SiO$_2$ (amorphous, surface OH: 4.1 nm⁻²), band of the symmetric Si-Cl stretch of Cl bonded to Si (mixed with the torsion of OH bonded to Si; skeletal bend at Si bonded to two Cl and two O; one mode per cell) at the reacting site after the step O-H* + O-SiCl3* → (O)2SiCl2* + HCl (earlier: SiCl4 binds at O-H and loses Cl as HCl), 1.5 nm² cell / r2SCAN+rVV10 (remark: one small patch, and a learned potential made the glass; the product may have lower forms; less sure, as it couples to atoms that were held) / share of the assigned vibration in the band: 31 %